{"compound": "SnGeBi2Sb2Te8", "space_group": "C2/m", "method": "PBEsol", "remark": "doubtful: the cell and its end members may not have kept one structure", "ΔE_mix vs. C2/m GeBiSbTe4 and C2/m SnBiSbTe4 [meV per atom]": 3.624}